RhGa4 (P-421c), (110) surface, 10.5 Å film; DFT-r2SCAN; density of states within about 0.2 eV of the Fermi level: 0.273 states/eV per atom
Ta2Nb2MoP5 (P-6m2), neutral Mo interstitial, 30-atom cell; optB88-vdW; density of states within about 0.4 eV of the Fermi level: 0.428 states/eV per atom
AgAsO3 (C2/m), (110) surface, 8.2 Å film; TASK; ionization energy: 5.63 eV
(110) RbKAuAs surface (Ama2, No. 40), 12.1 Å film; DFT-PBEsol; surface energy: 0.53 J/m2